DFT results

Task: estimate the rev-vdW-DF2 result for HCOOH* on O-precovered Ru(0001), 5.9 O nm⁻² (slab area 1.02 × 10⁻¹⁴ cm² per cell).
Answer: shortest O–Ru bond length between adsorbate and surface 2.16 angstrom, largest O-C bond length inside the adsorbate 1.31 angstrom, C–H bond length in the adsorbate 1.10 angstrom and O–H bond length in the adsorbate 1.01 angstrom